First-principles data

We ran HSE06 on r²SCAN geometries on an In atom (bonded to 5 O; to 6 O without the defect; 3.41 Å from the defect) at an O vacancy holding one H (charge +1; as H on metal; the missing O was bonded to 3 In; nearest metals In at 2.1 Å, In at 2.2 Å, In at 2.5 Å, Zn at 3.1 Å and Zn at 3.1 Å) in amorphous indium zinc oxide with an atomic In:Zn ratio of 2:1 (remark: such values missed their lab check, which had only other elements; a learned potential made the glass) and found that its ¹¹⁵In NQCC (C_Q) is 254 MHz.

We ran LAK on r²SCAN geometries on an In atom (bonded to 5 O; 3.17 Å from the defect) at interstitial H (charge -1; as a hydroxyl; nearest metals Ga at 2.4 Å, In at 2.8 Å, In at 3.0 Å, In at 3.2 Å and Ga at 3.2 Å) in a-In–Ga–Zn–O with cation ratio In:Ga:Zn = 3:2:1 (remark: such values missed their lab check, which had only other elements; a learned potential made the glass; it may ionize in a larger cell; metals trap two of the electrons, and in HSE06 such forms are almost never as stable as charge +1; includes a lasting rearrangement of the glass) and found that its ¹¹⁵In NQCC (C_Q) is 203 MHz.

When an In atom (bonded to 5 O; 2.78 Å from the defect) at interstitial H (charge -1; as H on metal; nearest metals Zn at 1.6 Å, Zn at 1.7 Å, In at 2.8 Å, Zn at 2.8 Å and Zn at 3.3 Å) in amorphous indium zinc oxide with an atomic In:Zn ratio of 1:2 is calculated with LAK on r²SCAN geometries (remark: such values missed their lab check, which had only other elements; a learned potential made the glass; usually not the lowest form at this charge), the ¹¹⁵In NQCC (C_Q) is 265 MHz.

We ran LAK on r²SCAN geometries on an In atom (bonded to 5 O; 3.70 Å from the defect) at interstitial H (charge -1; as H on metal; nearest metals Zn at 1.6 Å, In at 1.9 Å, In at 2.3 Å, Zn at 3.0 Å and Zn at 3.5 Å) in a-In–Ga–Zn–O with cation ratio In:Ga:Zn = 3:1:1 (remark: such values missed their lab check, which had only other elements; a learned potential made the glass; usually not the lowest form at this charge) and found that its ¹¹⁵In NQCC (C_Q) is 287 MHz.

When an In atom (neighbours O at 2.11, 2.21, 2.22, 2.23, 2.45 and 2.51 Å; H at 1.92 Å; nearest metal In at 3.33 Å; 1.92 Å from the defect) at an O vacancy with one H 3.8 Å away (charge -1; as H on metal; the missing O was bonded to 3 In; the metals nearest to the vacant site are In at 1.8 Å, In at 1.9 Å, In at 2.2 Å, In at 3.5 Å and In at 3.5 Å) in amorphous In2O3 is calculated with r²SCAN (remark: such values missed their lab check, which had only other elements; a learned potential made the glass; it may ionize in a larger cell; metals trap two of the electrons, and in HSE06 such forms are almost never as stable as charge +1), the ¹¹⁵In NQCC (C_Q) is 211 MHz and the asymmetry ηQ of the quadrupole coupling tensor is 0.47.

We ran HSE06 on r²SCAN geometries on an In atom (bonded to 6 O at 2.10 to 2.28 Å) in amorphous In-Ga-Zn oxide (In:Ga:Zn = 10:1:1) (defect-free, quenched sample 6) (remark: such values missed their lab check, which had only other elements; a learned potential made the glass; the sign means little, as η is near 1) and found that its ¹¹⁵In NQCC (C_Q) is -188 MHz.

We ran HSE06 on r²SCAN geometries on an In atom (bonded to 5 O at 2.06 to 2.22 Å) in amorphous In-Ga-Zn oxide (In:Ga:Zn = 5:1:3) (defect-free, quenched sample 6) (remark: such values missed their lab check, which had only other elements; a learned potential made the glass) and found that its ¹¹⁵In NQCC (C_Q) is -188 MHz.

When an In atom (with a share of the trapped electrons; neighbours O at 2.04, 2.17, 2.22 and 2.44 Å; nearest metal Ga at 2.79 Å; 1.78 Å from the defect) at an O vacancy with one H 4.3 Å away (charge -1; as H on metal; the missing O was bonded to 1 In and 2 Ga; the metals nearest to the vacant site are Ga at 1.6 Å, Ga at 1.7 Å, In at 1.8 Å, Ga at 2.7 Å and Ga at 4.2 Å) in amorphous In-Ga oxide (In:Ga = 1:1) is calculated with r²SCAN (remark: such values missed their lab check, which had only other elements; a learned potential made the glass; metals trap two of the electrons, and in HSE06 such forms are almost never as stable as charge +1), the ¹¹⁵In NQCC (C_Q) is 230 MHz and the asymmetry ηQ of the quadrupole coupling tensor is 0.56.